First-principles data

Formula  Symmetry  System  Theory  E_vac − EF [eV]
Y2Pd  Pnma  (0 0 1) surface  DFT-r2SCAN  2.76
TiFe4Co4  I4/mmm  (4 1 1) surface  DFT-r2SCAN  4.35
NaCu2O4  I41/a  (101) surface  r²SCAN+U+rVV10  5.32
Zr4Sb2O  I4/mmm  (0 0 1) surface  DFT-r2SCAN  3.34
Ti3IrO  Cmcm  (1 1 0) surface  DFT-r2SCAN  3.51
Y2ThNi2  Immm  (1 1 4) surface, nonmagnetic calculation  DFT-r2SCAN  2.91
Li2Pt8Cu5  P2/m  (001) surface  DFT-r2SCAN  5.66
YTaN2  P63/mmc  (10-11) surface  DFT-r2SCAN  3.26
Ru7IrB16  Pmm2  (1 2 0) surface  DFT-r2SCAN  5.27
Ba2Y3Te6  C2/m  (1 3 1) surface  r²SCAN+rVV10  2.96
LiBi4S7  C2/m  (20-3) surface  r²SCAN+rVV10  6.11
ZrAl2Ge  Pmma  (1 1 1) surface  DFT-r2SCAN  4.07
La2Y3Ge3  P63/mcm  (11-22) surface  DFT-r2SCAN  3.04
Ir2B  P21/m  (1 0 2) surface  DFT-r2SCAN  5.62
RbPt3In5Ga  R-3m  (0001) surface  r²SCAN+rVV10  2.48
ScSiSb  P4/nmm  (111) surface  DFT-r2SCAN  4.45
Zr2BN  P63/mmc  (10-13) surface  DFT-r2SCAN  3.50
CaNi2In2  C2/m  (40-1) surface, no spin  DFT-r2SCAN  3.90
ScTi5N4  Fddd  (0 1 0) surface  DFT-PBEsol  2.67
TiHgGa2  P4/mmm  (1 0 1) surface  DFT-r2SCAN  4.33
LaTaC2  Pnma  (1 0 1) surface  DFT-r2SCAN  1.98
Ba6RuSn2  Fm-3m  (3 3 1) surface  r²SCAN+rVV10  2.33
ScReN3  Cmcm  (0 1 1) surface  DFT-r2SCAN  4.96
C1b MnPtSb  -  (1 1 0) surface  DFT-r2SCAN  4.60